Task: estimate the harmonic transition-state theory on rev-vdW-DF2 result for CCN* ⟶ C2* + N* at the Al-terminated (110) facet of γ-phase TiAl (remark: this method missed its lab check on barriers).
Answer: log10 of the forward rate constant in s⁻¹ at 200 °C 7.7, log10 of the forward rate constant in s⁻¹ at 300 °C 8.7, log10 of the forward rate constant in s⁻¹ at 400 °C 9.4 and log10 of the backward rate constant in site⁻¹ s⁻¹ at 300 °C and unit coverages 1.3

Q: What does r2SCAN give for slip by 1/2[1-10] on (111) in NiSi2 (Fm-3m) (between atomic planes 1.56 Å apart, under 3% tensile strain along the plane's normal, counting the work against that constant stress) (remark: not checked against measurements; the true top may lie between two points)?
A: The γ_us (normal and lateral relaxation) is 442 mJ/m² and the u_max/u_slip on the γ-line, relaxed both normal to the plane and sideways is 0.21.

Q: What does r2SCAN+rVV10 give for the etch step *Ti + *OH + HF(g) + NH3(g) → *Ti-F + H2O(g) + NH3(g) (HF turning OH into H2O, with NH3 as the proton's relay) on hydroxylated anatase TiO2(001) carrying 4.7 singly coordinated OH per nm² (1.28 nm² cell) (remark: the saddle covers only a later part of the step)?
A: The Ti-F separation at the saddle point (bond formed in the reaction) is 2.00 Å, the N-H separation at the saddle point (bond formed in the reaction) is 1.02 Å, the O-H separation at the saddle point (bond formed in the reaction) is 1.13 Å, the r(F-H) at the TS, bond broken is 3.49 Å, the r(N-H) at the TS, bond broken is 1.37 Å and the r(O-Ti) at the TS, bond broken is 2.03 Å.

Task: estimate the r2SCAN-D4//ωB97X-D3(BJ) result for an intermediate of the gas-phase ligand exchange WO2Cl2 + AlH3 → WH(O)2Cl + AlH2Cl (singlet, with both the old and the new bonds) (remark: not checked against measurements).
Answer: enthalpy relative to the separated reactants at 298 K -96.1 kJ/mol

Q: What does HSE06 ΔSCF on r2SCAN geometries give for the O atom (of those within 4 Å) whose 1s level changes most at an O vacancy (charge +2) in amorphous In-Ga-Zn oxide (In:Ga:Zn = 1:3:2) (remark: not checked against measurements; a learned potential made the glass; some sites include a lasting rearrangement of the glass)?
A: The intersite spread in the chemical shift of the O 1s photoelectron binding energy (1σ, 19 sites) is 0.49 eV.

Task: estimate the HSE06 on r2SCAN geometries result for an extra Ge atom in organosilicate glass (SiCOH) with two methyl groups to three Si (Fermi level at mid-gap) (remark: not checked against measurements; the glass is a bond-switching model; no lower charge was tried).
Answer: equilibrium charge state 0.00 e

Q: What does r2SCAN+rVV10 give for an unsupported (011) nanosheet comprising 8 cationic layers of orthorhombic Pca21-Hf0.5Zr0.5O2 (polar axis c, Hf and Zr in alternate planes, with 2 × (OH⁻ added on the positive face and H⁺ added on the negative face) per 37 Å² cell) (remark: not checked against measurements)?
A: The mean nearest-neighbor cation–anion distance in cation layer 1 from the polarization's positive face is 2.092 Å, the mean nearest-neighbor cation–anion distance in cation layer 2 from the polarization's positive face is 2.132 Å, the mean nearest-neighbor cation–anion distance in cation layer 3 from the polarization's positive face is 2.133 Å, the mean nearest-neighbor cation–anion distance in cation layer 4 from the polarization's positive face is 2.150 Å, the mean nearest-neighbor cation–anion distance in cation layer 5 from the polarization's positive face is 2.156 Å and the mean nearest-neighbor cation–anion distance in cation layer 6 from the polarization's positive face is 2.147 Å.

Q: What does r2SCAN on HSE06 geometries give for the vacancy-tin pair (V_Ga–Sn_Ga) in InGaZnO4 (IGZO) (P2/m, No. 10) (Ga and Zn ordered in rows, charge -1, spin 1/2, about C1 symmetry, nucleus: Ga with 5 O at 1.85 to 2.21 Å, 1.88 Å from the atom with the most spin) (remark: this charge is never the stable one)?
A: The e²qQ/h for ⁶⁹Ga is -12.6 MHz and the atomic spin population (Voronoi partitioning) is -0.009 electrons.

Q: What does PBEsol ΔSCF on r2SCAN+rVV10 geometries give for a C atom (bonded to 3 H and N, and to Ru of the surface; one of 4 alike) of intact adsorbed Ta(NMe2)5 on bare RuAl(110) (coverage 1.00 per nm²) (remark: its lab check passed, but had no case like this; at best metastable, as a reacted form is lower)?
A: The C 1s core-level binding energy relative to E_F (calibrated against one experimental peak) is 285.07 eV.

Q: What does r2SCAN+rVV10 give for the polar Pca2₁ phase of ZrO2 with 6.25 cat.% Sc and compensating vacancies on 1.56% of O sites ((111) film at -3% biaxial strain, one quasi-random Zr30Sc2O63 cell)?
A: The mean q_B(Sc) is 2.11 e, the mean q_B(Zr) is 2.68 e and the mean q_B(O) is -1.34 e.

Q: What does LAK on r2SCAN geometries give for a Zn atom (neighbours O at 1.98, 2.01 and 2.09 Å; nearest metal Zn at 2.73 Å; 1.57 Å from the defect) with the most spin in its sphere at an O vacancy (charge +1; the missing O was bonded to 1 Ga and 2 Zn; nearest metals Zn at 1.6 Å, Zn at 2.0 Å, Ga at 2.8 Å, Ga at 3.2 Å and Ga at 3.4 Å) in Ga-Zn-O in the amorphous phase (Ga:Zn at. ratio 1:1) (remark: not checked against measurements; a learned potential made the glass; the isotropic part lacks core polarization; this form is never the stable one in HSE06)?
A: The Fermi contact term a_iso for ⁶⁷Zn is 630 MHz, the smallest-magnitude principal component of the zinc-67 hyperfine interaction is 618 MHz, the ⁶⁷Zn hyperfine tensor eigenvalue of second-largest magnitude is 618 MHz and the principal ⁶⁷Zn HFCC (largest in magnitude) is 654 MHz.

Task: estimate the r2SCAN-D4//ωB97X-D3(BJ) result for the gas-phase oxidative addition Ru(acac)2(CO) + HCl → RuH(acac)2Cl(CO) (acac: acetylacetonate) (remark: the same calculation in ωB97M-V missed its lab check on activation energies).
Answer: singlet TS enthalpy relative to isolated reactants (T = 298 K) 17.7 kJ/mol